Computed values

formula	symmetry	system	method	remark	result
TaP (tantalum monophosphide)	I4_1md	freestanding 1.14 nm thick membrane with (001) surface orientation, made, 8 atomic layers, unlike faces with the top one Ta-terminated, with 9 N atoms/nm² adsorbed in an ordered layer on the top face, 300 K, current along the more conductive in-plane <100> axis	DFT (r2SCAN)	not checked against measurements	width-normalised Sharvin conductance G_Sh/W 5.84 G₀/nm; area-normalized ballistic conductance 0.397 ×10¹⁵ S/m²; area-normalized ballistic conductance relative to bulk 7.78; conductivity normalised by its bulk value at the same constant τ 6.21
Pt2Al3	P-3m1	free-standing 1.9 nm thick (10-10) film, 16 atomic layers, both faces Al-terminated, 300 K, current along [0001]	RPBE on rescaled r²SCAN geometries	not checked against measurements	width-normalised Sharvin conductance G_Sh/W 6.22 G₀/nm; area-normalized ballistic conductance 0.251 ×10¹⁵ S/m²; area-normalized ballistic conductance relative to bulk 0.777; conductivity normalised by its bulk value at the same constant τ 0.644
TiSi2	Fddd	free-standing 1.24 nm thick (111) film, with a the shortest axis and c the longest, 20 atomic layers, both faces Si-terminated and cut 0.28 Å above the next Si layer, with 4.4 Cl atoms/nm² adsorbed in an ordered layer on the top face, 300 K, current along [1-10]	PBEsol on rescaled r²SCAN geometries	not checked against measurements	width-normalised Sharvin conductance G_Sh/W 6.66 G₀/nm; area-normalized ballistic conductance 0.418 ×10¹⁵ S/m²; area-normalized ballistic conductance relative to bulk 0.670; conductivity normalised by its bulk value at the same constant τ 0.288
Al3Zr (zirconium trialuminide)	I4/mmm	freestanding 2 nm thick membrane with (101) surface orientation, made, D023 structure, 41 atomic layers, both faces Al-terminated and cut 0.49 Å above the next Al layer, 300 K, current along [1-1-1]	PBEsol on rescaled r²SCAN geometries	not checked against measurements	ballistic conductance per unit width for a Fermi level shift of -0.2 eV 6.09 G₀/nm; ballistic conductance per unit width for a Fermi level shift of -0.1 eV 6.74 G₀/nm; ballistic conductance per unit width for a Fermi level shift of +0.1 eV 4.99 G₀/nm; ballistic conductance per unit width for a Fermi level shift of +0.2 eV 4.56 G₀/nm
TaC (tantalum monocarbide)	Fm-3m	freestanding 1.34 nm thick membrane with (100) surface orientation, made, 6 atomic layers, 300 K, current along [001]	PBEsol + non-self-consistent spin-orbit coupling on rescaled r²SCAN geometries	not checked against measurements	width-normalised Sharvin conductance G_Sh/W 14.5 G₀/nm; area-normalized ballistic conductance 0.843 ×10¹⁵ S/m²; area-normalized ballistic conductance relative to bulk 0.889; conductivity normalised by its bulk value at the same constant τ 0.774
TaSi2 (tantalum disilicide)	P6_222	freestanding 0.66 nm thick membrane with (0001) surface orientation, made, 3 atomic layers, 300 K, current along [11-20]	PBEsol on rescaled r²SCAN geometries	not checked against measurements	width-normalised Sharvin conductance G_Sh/W 6.51 G₀/nm; area-normalized ballistic conductance 0.772 ×10¹⁵ S/m²; area-normalized ballistic conductance relative to bulk 2.06; conductivity normalised by its bulk value at the same constant τ 1.91
Pd2Al3	P-3m1	freestanding 0.63 nm thick membrane with (11-20) surface orientation, made, 3 atomic layers, 300 K, current along [1-100]	DFT (r2SCAN)	not checked against measurements	width-normalised Sharvin conductance G_Sh/W 5.60 G₀/nm; area-normalized ballistic conductance 0.686 ×10¹⁵ S/m²; area-normalized ballistic conductance relative to bulk 1.25; conductivity normalised by its bulk value at the same constant τ 0.835
NbP (niobium monophosphide)	I4_1md	freestanding 0.66 nm thick membrane with (112) surface orientation, made, 6 atomic layers, unlike faces with the top one Nb-terminated, with 3.4 F atoms/nm² adsorbed in an ordered layer on the top face, 300 K, current along [1-10]	RPBE on rescaled r²SCAN geometries	not checked against measurements; functionals differ widely on its moments	ballistic conductance per unit width for a Fermi level shift of -0.2 eV 1.40 G₀/nm; ballistic conductance per unit width for a Fermi level shift of -0.1 eV 1.96 G₀/nm; ballistic conductance per unit width for a Fermi level shift of +0.1 eV 3.43 G₀/nm; ballistic conductance per unit width for a Fermi level shift of +0.2 eV 3.36 G₀/nm